* MoO2Br2(ads) on Br-precovered Mo(321) with an Br areal density of 6.3 × 10^14 cm⁻², slab area 1.11 × 10⁻¹⁴ cm² per cell: rev-vdW-DF2 (remark: the layer rearranges into a higher form than its reference, and a lower one may exist) shortest bond from adsorbate Mo to surface Mo 2.61 Å, shortest bond from adsorbate Br to surface Mo 2.62 Å, shortest bond from adsorbate O to surface Mo 1.98 Å, longest Mo-Br bond length within the adsorbate 2.83 Å, longest Mo-O bond length within the adsorbate 2.02 Å